Calculated properties

Compound & Case & Method & Nearest-neighbour C–F distance, charge state +5 [Å] & off-center displacement of C (charge state +5) [Å] & Nearest-neighbour C–F distance, charge state +3 [Å] & off-center displacement of C (charge state +3) [Å] & Nearest-neighbour C–F distance, charge state +2 [Å] & off-center displacement of C (charge state +2) [Å] \\
\hline
fluorite CaF$_2$ & C$_{F}$ center & DD-RSH-CAM & 1.29 & 1.89 & 1.38 & 0.43 & 1.39 & 0.34 \\